Calculated properties

With DFT-PBEsol, we obtain for Fe2MnPd (Fm-3m) (at 5 GPa) (remark: doubtful) a volume of 12.0 Å³ per atom.